DFT results

rev-vdW-DF2 run on the reaction Ru(PhEt)(chd)* → Ru(chd)* + PhEt* on Ru(0001), PhEt: ethylbenzene, chd: 1,3-cyclohexadiene (remark: this method missed its lab check; the path may rise further; only an estimate, as no saddle converged) finished: intrinsic activation energy of the surface step, from the adsorbed reactant = 1.44 eV, saddle-point energy with respect to the gaseous reactant = -0.51 eV